{"formula": "bare Ir(111)", "case": "ordered monolayer of the alkyne C6H10 (R-C≡CH → RCC* + ½ H2, R = butyl)", "xc": "rev-vdW-DF2", "remark": "not checked against measurements; a thicker slab probably binds a little more strongly; a small difference, which magnifies errors", "reaction energy per added molecule (on going from 3.93 to 4.49 per nm², negative if favourable) [eV]": -1.1, "reaction energy per added molecule (on going from 4.49 to 5.24 per nm², negative if favourable) [eV]": -1.0}
{"formula": "InAlP2", "sg": "P-4m2", "case": "Ta on Al's site", "xc": "DD-RSH-CAM", "emission width at 300 K (electron capture at charge +1) [eV]": 0.21}
{"formula": "Si(110) surface with all other sites capped by H", "case": "band of the P-H stretch of PH2 bonded to Ge (2 modes per cell) at the reacting site after the step PH3(g) → PH2* + H* (at two bonded surface atoms (bare Ge and bare Ge)), 1.3 nm² surface cell", "xc": "r2SCAN+rVV10", "remark": "not checked against measurements; the product may have lower forms", "infrared intensity (per cell, field normal to the surface) [km/mol]": 0.4}
{"formula": "zincblende gallium(III) antimonide", "sg": "F4̄3m", "case": "fluorine hopping between interstitial positions, path: the lowest for long-range travel, charge -1", "xc": "DFT-PBEsol", "remark": "not checked against measurements", "lowest principal value of the saddle's elastic dipole less the ground state's orientation average (positive if it expands the crystal) [eV]": -3.2, "middle principal value of the saddle's elastic dipole less the ground state's orientation average (positive if it expands the crystal) [eV]": 2.5, "highest principal value of the saddle's elastic dipole less the ground state's orientation average (positive if it expands the crystal) [eV]": 2.5}